GFN1-xTB (tight binding) gives HfSi5N8 (space group I-4) a theoretical band gap Eg of 2.0 eV.
rSCAN predicts that Y₃ScO₆ (space group R3) has a theoretical band gap Eg of 5.1 eV.
PBE gives Ag2InSn (space group P-6m2) (+0.75% uniaxial strain along [0001]) a theoretical band gap Eg of 0.0 eV.
HSE06 gives SiGeO₄ (space group P2₁) a theoretical band gap Eg of 6.2 eV.
LDA gives CoPdNi₂Si₈ (space group Cm) ((001)-plane biaxial strain: +1.6%) a theoretical band gap Eg of 0.0 eV.
LDA predicts that HfZrCl₈ (space group P2) ((001)-plane biaxial strain: +1.5%) has a theoretical band gap Eg of 3.5 eV.
GLLB-SC predicts that HgZnS₂ (space group P6₃mc) has a theoretical band gap Eg of 1.2 eV.
AM05 gives TiO₂ (space group P3₂21) ((0001)-plane biaxial strain: +1.5%) a theoretical band gap Eg of 3.4 eV. As measured, unstrained TiO2 (phase not stated) has a band gap of 3.03 eV (0 K, direct).